DFT results

Calculations on Al_Si–O_C in 4H-carborundum (4H polytype, charge 0, spin 1/2, on the hexagonal site of C and the quasi-cubic site of Si, about C1 symmetry, nucleus: C with 4 Si at 1.87 to 1.89 Å, 4.6 Å from the atom with the most spin) with hybrid DFT (HSE06) yield an isotropic ¹³C hyperfine coupling a of 19.6 MHz, an axial ¹³C hyperfine coupling b (A∥ = a + 2b) of 1.57 MHz, a net spin on the atom (in its Voronoi cell) of 0.017 electrons, a net s spin on the atom (in its PAW sphere) of 0.003 electrons and a net p spin on the atom (in its PAW sphere) of 0.008 electrons.